Computed values

According to GGA-PBEsol, a V$_\text{Ge}^{×}$ center (next to 1 Pd and 3 Pt) in Ge$_4$PdPt [R$\bar{3}$m] (periodic cell with 24 atoms) has an average DOS within approximately ±0.4 eV of the Fermi level of 0.393 states/eV per atom.

At the r²SCAN+SOC level, a Si$_\text{Al}$ center in Ag$_4$AlZn$_2$ [Cmmm] (1/4 substitution) (remark: doubtful) shows an average DOS within approximately ±0.4 eV of the Fermi level of 0.251 states/eV per atom.